Computed values

MnAlSiO5 in Pnnm, #58 / r²SCAN+U (on a learned potential's structures, which DFT didn't relax again where its forces were small, with any size correction from that potential's own relaxations) / copper interstitial migration energy along the most favorable pathway: 2.957 eV
SrPt3O6 in Cmmm, #65, ion: Cu, by: interstitial, directions: 1 / r²SCAN (on a learned potential's structures, which DFT didn't relax again where its forces were small, with any size correction from that potential's own relaxations) / copper interstitial migration energy along the most favorable pathway: 1.014 eV
ordered Ga0.75Al0.25N in Pmn2_1, #31, ion: Cu, by: interstitial, directions: 1 / r²SCAN (on a learned potential's structures, which DFT didn't relax again where its forces were small, with any size correction from that potential's own relaxations) / copper interstitial migration energy along the most favorable pathway: 0.751 eV
K3Cr(O2)4 (potassium perchromate) in I-42m, #121, ion: Cu, by: interstitial, directions: 1 / r²SCAN (on a learned potential's structures, which DFT didn't relax again where its forces were small, with any size correction from that potential's own relaxations) / copper interstitial migration energy along the most favorable pathway: 0.739 eV
olivine-type CaYGaO4 in Pnma, ion: Cu, by: interstitial, directions: 1 / r²SCAN (on a learned potential's structures, which DFT didn't relax again where its forces were small, with any size correction from that potential's own relaxations) / copper interstitial migration energy along the most favorable pathway: 0.752 eV
NaTaO2 in P6_3/mmc, #194, ion: Cu, by: interstitial, directions: 1 / r²SCAN (on a learned potential's structures, which DFT didn't relax again where its forces were small, with any size correction from that potential's own relaxations) / copper interstitial migration energy along the most favorable pathway: 0.115 eV
Ba2YFeO5 in P21/c / r²SCAN (on a learned potential's structures, which DFT didn't relax again where its forces were small, with any size correction from that potential's own relaxations) / copper interstitial migration energy along the most favorable pathway: 0.998 eV
BaGeO3 in P212121 / r²SCAN (on a learned potential's structures, which DFT didn't relax again where its forces were small, with any size correction from that potential's own relaxations) / copper interstitial migration energy along the most favorable pathway: 0.401 eV
CoSn(BO3)2 in R-3 / r²SCAN+U (on a learned potential's structures, which DFT didn't relax again where its forces were small, with any size correction from that potential's own relaxations) / copper interstitial migration energy along the most favorable pathway: 0.534 eV
zircon-type scandium orthovanadate in I4_1/amd, #141 / r²SCAN (on a learned potential's structures, which DFT didn't relax again where its forces were small, with any size correction from that potential's own relaxations) / copper interstitial migration energy along the most favorable pathway: 0.04 eV
GeSi2O6 in C2/c, #15 / r²SCAN (on a learned potential's structures, which DFT didn't relax again where its forces were small, with any size correction from that potential's own relaxations) (remark: here with no correction for the supercell's size) / copper interstitial migration energy along the most favorable pathway: 0.425 eV
BiGaO3 in Pcca, #54, ion: Cu, by: interstitial, directions: 1 / r²SCAN (on a learned potential's structures, which DFT didn't relax again where its forces were small, with any size correction from that potential's own relaxations) / copper interstitial migration energy along the most favorable pathway: 0.348 eV
perovskite potassium tantalum oxide / r²SCAN (on a learned potential's structures, which DFT didn't relax again where its forces were small, with any size correction from that potential's own relaxations) / copper interstitial migration energy along the most favorable pathway: 1.204 eV
Ga4TiO8 in C2/m, ion: Cu, by: interstitial, directions: 1 / r²SCAN (on a learned potential's structures, which DFT didn't relax again where its forces were small, with any size correction from that potential's own relaxations) / copper interstitial migration energy along the most favorable pathway: 0.141 eV
Na8Si7O18 in R-3m, #166 / r²SCAN (on a learned potential's structures, which DFT didn't relax again where its forces were small, with any size correction from that potential's own relaxations) / copper interstitial migration energy along the most favorable pathway: 1.611 eV
Ga4Al2O9 in P-3c1, #165 / r²SCAN (on a learned potential's structures, which DFT didn't relax again where its forces were small, with any size correction from that potential's own relaxations) / copper interstitial migration energy along the most favorable pathway: 1.172 eV